transition-state theory on rev-vdW-DF2//r2SCAN+rVV10 run on clean tungsten (110) surface, bis(ethylbenzene)molybdenum adsorbed on a full inhibitor layer of acetic acid (bound by AcOH → C2H3O2* + ½ H2; 7.4 per nm²), less one molecule per cell,, 1.48 nm² surface unit cell, gas-phase pressure of 10 Pa (remark: not checked against measurements; with estimated vibrations) finished: log10(equilibrium coverage) of the molecularly adsorbed species at 250 °C, as a fraction of sites and with reactions neglected = -10.4
transition-state theory on optB88-vdW//r2SCAN+rVV10 run on a-Ta2O5 slab with 4.7 surface OH per nm², MoO2Cl2 adsorbed on a full inhibitor layer of butanethiol (bound by BuSH + OH* → C4H9S* + H2O; 3.1 per nm²), 1.27 nm² surface unit cell, gas-phase pressure of 10 Pa (remark: not checked against measurements; one patch of a glass that a learned potential made; the slab has a lower form; with estimated vibrations) finished: log10(equilibrium coverage) of the molecularly adsorbed species at 400 °C, as a fraction of sites and with reactions neglected = -7.9
transition-state theory on ωB97M-V//r2SCAN+rVV10 run on amorphous Si3N4 with 4.3 NH2 and 4.3 NH per 100 Å² of surface, tricarbonyl(trimethylenemethane)ruthenium adsorbed on a full inhibitor layer of pivalic acid (bound by tBuCOOH + NH2* → C5H9O2* + NH3; 3.4 per nm²), less one molecule per cell,, 1.16 nm² surface unit cell, gas-phase pressure of 10 Pa (remark: not checked against measurements; one patch of a glass that a learned potential made; the slab has a lower form; with estimated vibrations) finished: log10(equilibrium coverage) of the molecularly adsorbed species at 250 °C, as a fraction of sites and with reactions neglected = -6.6
transition-state theory on rev-vdW-DF2//r2SCAN+rVV10 run on a-SiO2 slab with 4.1 surface OH per nm², butyltrihydroxysilane adsorbed, 1.45 nm² surface unit cell, gas-phase pressure of 10 Pa (remark: not checked against measurements; one patch of a glass that a learned potential made; the slab has a lower form) finished: log10(equilibrium coverage) of the molecularly adsorbed species at 250 °C, as a fraction of sites and with reactions neglected = -4.3
transition-state theory on optB88-vdW//r2SCAN+rVV10 run on amorphous HfO2 with 6.7 OH per nm², methoxo(methyl)bis(methylcyclopentadienyl)hafnium adsorbed on a full inhibitor layer of (dimethylamino)trimethylsilane (bound by SiMe3(NMe2) + H* → SiC3H9* + C2H7N; 2.5 per nm²), 1.19 nm² cell, gas at 10 Pa (remark: not checked against measurements; one patch of a glass that a learned potential made; with estimated vibrations) finished: log10(equilibrium coverage) of the molecularly adsorbed species at 250 °C, as a fraction of sites and with reactions neglected = -5.3
transition-state theory on optB88-vdW//r2SCAN+rVV10 run on clean (100)-oriented TiN surface, MoOCl4 adsorbed on a full inhibitor layer of butanethiol (bound by BuSH → C4H9S* + ½ H2; 5.6 per nm²), 1.78 nm² surface unit cell, gas-phase pressure of 10 Pa (remark: not checked against measurements; its electronic state is in doubt; the adsorbed precursor is ionized, so this holds only at about one per cell; the reference layer relaxed to a lower form; with estimated vibrations) finished: log10(equilibrium coverage) of the molecularly adsorbed species at 400 °C, as a fraction of sites and with reactions neglected = -4.6
transition-state theory on r2SCAN+rVV10 run on amorphous RuO2 film on Ru(0001) bearing 3.8 OH/nm² (model of the native oxide on Ru), butanethiol adsorbed, 1.57 nm² surface unit cell, gas-phase pressure of 10 Pa (remark: not checked against measurements; one patch of a glass that a learned potential made) finished: log10(equilibrium coverage) of the molecularly adsorbed species at 250 °C, as a fraction of sites and with reactions neglected = 0.0
transition-state theory on HSE06-D3(BJ)//r2SCAN+rVV10 run on Cu2O(100) with 5.6×10¹⁴ cm⁻² bridging OH (copper native oxide model), WCl5 adsorbed, 1.43 nm² surface unit cell, gas-phase pressure of 10 Pa (remark: not checked against measurements; a lower, reacted state exists; an electron probably moves on adsorption; includes a rearrangement of the surface; its electronic state is in doubt) finished: log10(equilibrium coverage) of the molecularly adsorbed species at 250 °C, as a fraction of sites and with reactions neglected = 0.0